First-principles data

1. clean (001) face of HfO$_2$ in the monoclinic phase, C atom (in C2H3O; bonded to O and C, and to O of the surface) of reacted acetic acid (split into C2H3O (on Hf and O) and OH (on Hf)), adsorbate coverage of 0.95 per nm²: HSE06 ΔSCF on r²SCAN+rVV10 geometries (remark: not checked against measurements; the surface is metastable, as it has a lower form; other products may be lower; less sure, as electrons probably drifted into a level that the hole pulls down) C 1s binding energy shift relative to C bonded to 2 O and C in gas-phase AcOH -0.18 eV
2. bare W(110), C atom (bonded to 3 H and C) of intact adsorbed EtOH, coverage 0.88 per nm²: PBEsol ΔSCF on r²SCAN+rVV10 geometries (remark: not checked against measurements) core-level C 1s binding-energy shift (relative to C bonded to 3 H and C in gaseous EtOH, after adding the adsorbate-free surface's work function) -0.68 eV